Calculated properties

Crystal; Space group; Case; Functional; Remark; Conduction band minimum below the vacuum level [eV]
ordered Cd₀.₅Zn₀.₅O; Pna2₁; (010)-oriented surface, 6.9 Å slab; DFT (PBEsol); -; 5.03
neodymium phosphide (NdP₅); P2₁/m; (001)-oriented surface, 5.2 Å slab; DFT (r2SCAN); -; 4.42
zirconium tin sulfide (ZrSnS₄); P2₁; (100)-oriented surface, 18.7 Å slab; DFT (r2SCAN); -; 5.86
S₂Sb₄SeTe₃; Cm; sheet, 1 monolayer; HSE06+D3(BJ); doubtful; 4.92
INTh; P4/nmm; sheet, layer count 3; TASK; -; 2.50
GeO; Pmn2₁; sheet, layer count 2; DFT-LDA; -; 3.47
BrEu₂H₃; P3̄m1; (112̄0)-oriented surface, 4.0 Å slab; hybrid DFT (HSE06); -; 1.47
ordered Cd₀.₇₅Hg₀.₂₅Te; P3m1; (112̄0)-oriented surface, 6.9 Å slab; hybrid DFT (HSE06); -; 3.55
scheelite-type IO₄Rb; -; (001)-oriented surface, 12.9 Å slab; hybrid DFT (HSE06); -; 4.21
scandium iridium oxide (ScIrO₄); P2₁/c; (001)-oriented surface, 3.5 Å slab; DFT (r2SCAN); -; 5.55
cesium chloride (CsCl₂); C2/m; (010)-oriented surface, 7.1 Å slab; DFT (PBEsol); -; 3.85
AcOPZn; P4/nmm; (100)-oriented surface, 6.1 Å slab; r²SCAN+D3(BJ); -; 2.83